Calculated properties

DFT-r2SCAN run on TiSi (Pnma), free-standing 0.33 nm thick (100) film, 4 atomic planes, Ti termination top and bottom, bulk-truncated d12(Ti–Si) = 0.86 Å, 300 K, I ∥ [001] (remark: not checked against measurements; very sensitive to the Fermi level) finished: ballistic Landauer conductance per unit width at μ − EF = -0.2 eV = 3.14 G₀/nm, ballistic Landauer conductance per unit width at μ − EF = -0.1 eV = 1.62 G₀/nm, ballistic Landauer conductance per unit width at μ − EF = +0.1 eV = 1.07 G₀/nm, ballistic Landauer conductance per unit width at μ − EF = +0.2 eV = 1.83 G₀/nm
DFT-r2SCAN run on IrAl (Pm-3m), free-standing 1.06 nm thick (110) film, 5 atomic layers, with 7.9 N atoms/nm² adsorbed in an ordered layer on the top face, 300 K, current along [001] (remark: not checked against measurements; the adsorbed layer is unstable against desorbing as molecules) finished: ballistic Landauer conductance per unit width at μ − EF = -0.2 eV = 10.5 G₀/nm, ballistic Landauer conductance per unit width at μ − EF = -0.1 eV = 9.68 G₀/nm, ballistic Landauer conductance per unit width at μ − EF = +0.1 eV = 8.48 G₀/nm, ballistic Landauer conductance per unit width at μ − EF = +0.2 eV = 8.33 G₀/nm
DFT-r2SCAN run on Au (Fm-3m), free-standing 0.24 nm thick (111) film, 1 atom thick, at 300 K, current in the [10-1] direction (remark: not checked against measurements) finished: ballistic Landauer conductance per unit width at μ − EF = -0.2 eV = 3.02 G₀/nm, ballistic Landauer conductance per unit width at μ − EF = -0.1 eV = 3.08 G₀/nm, ballistic Landauer conductance per unit width at μ − EF = +0.1 eV = 3.14 G₀/nm, ballistic Landauer conductance per unit width at μ − EF = +0.2 eV = 3.17 G₀/nm
DFT-r2SCAN run on NbAs (I41md), free-standing 0.52 nm thick (100) film, 3 monolayers, 300 K, transport along [001] (remark: not checked against measurements; magnetic here, unlike the bulk, perhaps spuriously) finished: ballistic conductance per unit width = 1.07 G₀/nm, ballistic conductance normalised to cross-sectional area = 0.159 ×10¹⁵ S/m², per-area ballistic conductance ratio (G/A)/(G/A)_bulk = 7.67, relative conductivity σ/σ_bulk (constant-τ approximation, same τ for both) = 3.87, G↑/(G↑ + G↓) in the ballistic limit (↑ = majority spin) = 61 %
RPBE on rescaled r2SCAN geometries run on Al (Fm-3m), free-standing 0.69 nm thick (111) film, 3 monolayers, 300 K, transport along [10-1] (remark: not checked against measurements) finished: ballistic Landauer conductance per unit width at μ − EF = -0.2 eV = 10.3 G₀/nm, ballistic Landauer conductance per unit width at μ − EF = -0.1 eV = 10.0 G₀/nm, ballistic Landauer conductance per unit width at μ − EF = +0.1 eV = 11.1 G₀/nm, ballistic Landauer conductance per unit width at μ − EF = +0.2 eV = 10.9 G₀/nm
DFT-PBEsol run on Co (Fm-3m), free-standing 0.49 nm thick (110) film, 4 monolayers, 300 K, transport along [1-10] (remark: not checked against measurements) finished: ballistic Landauer conductance per unit width at μ − EF = -0.2 eV = 9.77 G₀/nm, ballistic Landauer conductance per unit width at μ − EF = -0.1 eV = 9.93 G₀/nm, ballistic Landauer conductance per unit width at μ − EF = +0.1 eV = 9.25 G₀/nm, ballistic Landauer conductance per unit width at μ − EF = +0.2 eV = 9.65 G₀/nm
DFT-r2SCAN run on AlRu (Pm-3m), free-standing 1.04 nm thick (100) film, conduction along [011] at 300 K, ordered array of 5.6 oxygen adatoms per nm² on the upper face of 7 atomic layers ending in aluminum on both sides (remark: not checked against measurements) finished: ballistic conductance per unit width = 9.43 G₀/nm, ballistic conductance normalised to cross-sectional area = 0.700 ×10¹⁵ S/m², per-area ballistic conductance ratio (G/A)/(G/A)_bulk = 0.514, relative conductivity σ/σ_bulk (constant-τ approximation, same τ for both) = 0.486, ballistic conductance ratio G/G_clean (same crystallographic direction) = 0.941
DFT-r2SCAN run on CoSi2 (Fm-3m), free-standing 0.82 nm thick (111) film, 8 atomic layers, both faces Si-terminated and cut 1.53 Å above the next Si layer, 300 K, current along [1-21] (remark: not checked against measurements) finished: ballistic Landauer conductance per unit width at μ − EF = -0.2 eV = 8.08 G₀/nm, ballistic Landauer conductance per unit width at μ − EF = -0.1 eV = 7.31 G₀/nm, ballistic Landauer conductance per unit width at μ − EF = +0.1 eV = 6.66 G₀/nm, ballistic Landauer conductance per unit width at μ − EF = +0.2 eV = 7.16 G₀/nm
PBEsol + non-self-consistent spin-orbit coupling on rescaled r2SCAN geometries run on Ag (Fm-3m), free-standing 1.16 nm thick (110) film, 8 monolayers, 300 K, transport along [1-10] (remark: not checked against measurements) finished: ballistic Landauer conductance per unit width at μ − EF = -0.2 eV = 13.6 G₀/nm, ballistic Landauer conductance per unit width at μ − EF = -0.1 eV = 14.2 G₀/nm, ballistic Landauer conductance per unit width at μ − EF = +0.1 eV = 14.3 G₀/nm, ballistic Landauer conductance per unit width at μ − EF = +0.2 eV = 14.0 G₀/nm
RPBE on rescaled r2SCAN geometries run on Mo3Si (Pm-3n), free-standing 0.43 nm thick (100) film, 3 atomic planes, Mo/Si termination top and bottom, 300 K, I ∥ less conductive in-plane <100> axis (remark: not checked against measurements) finished: ballistic Landauer conductance per unit width at μ − EF = -0.2 eV = 5.43 G₀/nm, ballistic Landauer conductance per unit width at μ − EF = -0.1 eV = 5.48 G₀/nm, ballistic Landauer conductance per unit width at μ − EF = +0.1 eV = 5.15 G₀/nm, ballistic Landauer conductance per unit width at μ − EF = +0.2 eV = 5.34 G₀/nm
RPBE on rescaled r2SCAN geometries run on Mo (Im-3m), free-standing 0.91 nm thick (111) film, 10 atomic layers, 300 K, current along [10-1] (remark: not checked against measurements) finished: ballistic conductance per unit width = 6.51 G₀/nm, ballistic conductance normalised to cross-sectional area = 0.550 ×10¹⁵ S/m², per-area ballistic conductance ratio (G/A)/(G/A)_bulk = 0.471, relative conductivity σ/σ_bulk (constant-τ approximation, same τ for both) = 0.184
PBEsol on rescaled r2SCAN geometries run on ScAl3 (Pm-3m), free-standing 1.18 nm thick (111) film, 5 atomic planes, ordered array of 3.5 H adatoms per nm² on the upper surface, at 300 K, current flow in the [1-21] direction (remark: not checked against measurements) finished: ballistic Landauer conductance per unit width at μ − EF = -0.2 eV = 5.65 G₀/nm, ballistic Landauer conductance per unit width at μ − EF = -0.1 eV = 4.81 G₀/nm, ballistic Landauer conductance per unit width at μ − EF = +0.1 eV = 5.48 G₀/nm, ballistic Landauer conductance per unit width at μ − EF = +0.2 eV = 5.68 G₀/nm
RPBE on rescaled r2SCAN geometries run on Cu (Fm-3m), free-standing 0.51 nm thick (110) film, 4 monolayers, 300 K, transport along [1-10] (remark: not checked against measurements) finished: ballistic Landauer conductance per unit width at μ − EF = -0.2 eV = 8.06 G₀/nm, ballistic Landauer conductance per unit width at μ − EF = -0.1 eV = 8.35 G₀/nm, ballistic Landauer conductance per unit width at μ − EF = +0.1 eV = 8.81 G₀/nm, ballistic Landauer conductance per unit width at μ − EF = +0.2 eV = 9.02 G₀/nm
DFT-r2SCAN run on W (Im-3m), free-standing 1.19 nm thick (111) film, 13 monolayers, 300 K, transport along [1-21] (remark: not checked against measurements) finished: ballistic Landauer conductance per unit width at μ − EF = -0.2 eV = 7.06 G₀/nm, ballistic Landauer conductance per unit width at μ − EF = -0.1 eV = 6.81 G₀/nm, ballistic Landauer conductance per unit width at μ − EF = +0.1 eV = 6.85 G₀/nm, ballistic Landauer conductance per unit width at μ − EF = +0.2 eV = 5.78 G₀/nm
DFT-r2SCAN run on MoSi2 (I4/mmm), free-standing 1.17 nm thick (001) film, conduction along [110] at 300 K, slab of 9 atomic layers cleaved to leave Si 1.29 Å above the underlying Mo plane on each face, ordered array of 9.7 O adatoms per nm² on the upper face (remark: not checked against measurements; partly reconstructed from the ideal cut) finished: ballistic conductance per unit width = 3.39 G₀/nm, ballistic conductance normalised to cross-sectional area = 0.224 ×10¹⁵ S/m², per-area ballistic conductance ratio (G/A)/(G/A)_bulk = 1.99, relative conductivity σ/σ_bulk (constant-τ approximation, same τ for both) = 1.45, ballistic conductance ratio G/G_clean (same crystallographic direction) = 0.981
DFT-r2SCAN run on RhSi (P213), free-standing 1.08 nm thick (111) film, asymmetric slab of 16 atomic layers, Rh-terminated top surface cut 0.81 Å above the next Si layer, T = 300 K, transport along [10-1] (remark: not checked against measurements) finished: ballistic conductance per unit width = 2.92 G₀/nm, ballistic conductance normalised to cross-sectional area = 0.209 ×10¹⁵ S/m², per-area ballistic conductance ratio (G/A)/(G/A)_bulk = 2.13, relative conductivity σ/σ_bulk (constant-τ approximation, same τ for both) = 0.999